DFT results

We ran MACE-MPA-0 (machine-learned potential) on CoAg (space group P-6m2) (remark: without LO-TO splitting) and found that its top zone-centre optical mode is 189 cm^-1.
We ran MS2 on the (11-20) surface plane of hexagonal vanadium diboride (9.0 Å thick film) and found that its mean density of states in a window of roughly ±0.2 eV centred on E_F is 0.430 states/eV per atom.
We ran RPBE on a neutral interstitial N atom (Nᵢ) in Ti₈C₅ (space group R-3m, no. 166) (Ti-rich limit, 26-atom supercell) (remark: doubtful: it includes the strain energy of another functional's geometry) and found that its E_form is -3.18 eV.
When AuCuSn₂ (space group Pnnm, no. 58) is calculated with DFT-PBE, the formation energy is -0.11 eV/atom.
We ran DFT (LDA) on a 2D form of Mo₃SeS₅ (space group Cm, no. 8) (1-layer) and found that its energy of cleavage is 0.35 J/m^2.
When the (11-20) surface plane of CdZnSe₂ (space group P3m1, no. 156) (6.2 Å thick film) is calculated with DFT (r2SCAN), the ionization energy is 6.10 eV.
We ran DFT-PBE on GeSi5N8 (space group R-3m) and found that its unit-cell parameter a is 5.561 Å and its cell length c is 13.69 Å.
When Hf₃ZrSe₈ (space group C2/m, no. 12) is calculated with DFT (LDA) (remark: doubtful: it includes the strain energy of another functional's geometry), the formation energy is -1.32 eV/atom.
When CoAu₃ (space group Pm-3m, no. 221) is calculated with DFT-PBEsol, the unit-cell parameter a is 3.991 Å.
When Ag substituting for Pd in PdPb2 (space group I4/mcm) (1 in 8) is calculated with SevenNet-0 (machine-learned potential), the ΔE_sub is 0.68 eV.
We ran HSE06@PBE on the (010) surface of AlB2N3 (space group Cm) (6.6 Å film) and found that its ionization energy is 5.90 eV.
We ran DFT (r2SCAN) on a neutral W-on-Ti antisite defect (W_{Ti}) (site 1 of 2) in Ti₂W₃CN₄ (space group P3m1, no. 156) (40-atom supercell, elemental reference states) (remark: doubtful: it includes the strain energy of another functional's geometry) and found that its E_form is 1.80 eV.
We ran DFT-PBEsol on a neutral Zn vacancy defect (Vac_{Zn}) (site 5 of 7) in MgZn₇O₈ (space group P3m1, no. 156) (48-atom supercell, elemental reference states) and found that its E_form is 5.49 eV.
When the (10-10) surface plane of SiSn (space group P6₃mc, no. 186) (hydrogen-terminated film, 7.3 Å thick) is calculated with DFT (r2SCAN), the ionization energy is 4.72 eV.
When the (10-10) surface plane of 2H-LiNbS₂ (5.8 Å thick film) is calculated with DFT-PBE, the ionization energy is 4.56 eV.
We ran PET-OMAD-S (machine-learned potential) on Sc6AlGa3N10 (space group Amm2) and found that its formation energy is -1.37 eV/atom.
We ran PET-OMat-S (machine-learned potential) on Au substituting for Cd (Au_{Cd}) in a sheet of cadmium(II) bromide (CdBr₂) (1/12 substitution) and found that its ΔE_sub is 2.59 eV.
We ran DFT (r2SCAN) on the (110) surface plane of zincblende boron phosphide (space group F-43m, no. 216) (19.2 Å thick film) (remark: doubtful: it includes the strain energy of another functional's geometry) and found that its surface formation energy is 2.11 J/m^2.
When a 2D form of TiSnS₂Se₂ (space group P2/m, no. 10) (2 ML) is calculated with PBE+D3(BJ), the WF is 5.89 eV.
When MnVC2 (space group P-6m2) is calculated with DFT-PBEsol, the unit-cell parameter a is 2.685 Å, the cell length c is 5.283 Å, the D_calc is 6.541 g cm⁻³, the average nearest-neighbor distance is 2.009 Å and the closest atom–atom distance is 1.980 Å.
We ran DFT-PBE on the (10-10) surface plane of PdCo₂ (space group P6₃/mmc, no. 194) (14.5 Å thick film) and found that its mean density of states in a window of roughly ±0.2 eV centred on E_F is 1.306 states/eV per atom, its spin polarization near the Fermi level is -76.28 % and its maximum atom-resolved spin moment is 2.032 μB.
We ran DFT-PBE on vanadium substituting for Hf in Li₂HfWO₆ (space group R3, no. 146) (1/4 substitution) and found that its unit-cell parameter a is 5.181 Å, its cell length c is 13.88 Å, its average bond length at the dopant site (6 nearest neighbors) is 2.003 Å and its change in cell volume per atom is -1.366 %.
We ran DFT-PBEsol on a neutral In vacancy defect (Vac_{In}) (site 2 of 2) in zinc indium selenide (ZnIn₂Se₄) (space group I-4, no. 82) (biaxially strained by -1% in the (001) plane, cell of 35 atoms) and found that its total magnetization of the cell is 1 μB and its maximum atom-resolved spin moment is 0.120 μB.
We ran DFT-PBEsol on a 2D form of Ge₂AsP and found that its electron affinity (EA) is 3.97 eV.